At the r2SCAN meta-GGA level, LiSrAgGeS₄ in I4̄ shows a ΔE(VB1–VB2) of 1.20 eV.
At the r2SCAN meta-GGA level, tetragonal magnesium orthotitanate shows a ΔE(VB1–VB2) of 0.00 eV.
At the r2SCAN+rVV10 level, K₅H₃Cl₂ in C2/m shows a ΔE(VB1–VB2) of 0.13 eV.
According to r2SCAN meta-GGA, Sr₅Cu₂O₈ in I4/mmm has a ΔE(VB1–VB2) of 0.12 eV.
According to r2SCAN+rVV10, antifluorite potassium polonide has a ΔE(VB1–VB2) of 0.00 eV.
According to r2SCAN+rVV10, C₅H₅ClN₂ in P2₁/c has a ΔE(VB1–VB2) of 0.00 eV.
According to r2SCAN+rVV10, Tl2UO2F4 in C2/m has a ΔE(VB1–VB2) of 0.26 eV.
At the r2SCAN meta-GGA level, BaY₂PdO₅ in P4/mbm shows a ΔE(VB1–VB2) of 0.00 eV.
According to r2SCAN meta-GGA, ScNiAs in F4̄3m has a ΔE(VB1–VB2) of 0.00 eV.
According to r2SCAN meta-GGA, Li₇OF₅ in Cmcm has a ΔE(VB1–VB2) of 0.00 eV.
According to r2SCAN+rVV10, C₁₀H₁₀Cl₂N₂S₂Zn in C2/c has a ΔE(VB1–VB2) of 0.00 eV.
According to r2SCAN+rVV10, C8H6ClNO2 in P212121 has a ΔE(VB1–VB2) of 0.00 eV.
At the r2SCAN+rVV10 level, Na₃CaIn₃Cl₈ in R3̄m shows a ΔE(VB1–VB2) of 0.00 eV.
At the r2SCAN meta-GGA level, Ag₃Ga₂AlSe₆ in I4̄ shows a ΔE(VB1–VB2) of 0.10 eV.
According to r2SCAN+rVV10, TbHoNCl₃ in C2/m has a ΔE(VB1–VB2) of 0.52 eV.
At the r2SCAN+rVV10 level, Rb2Y2Te3S in P3m1 shows a ΔE(VB1–VB2) of 0.00 eV.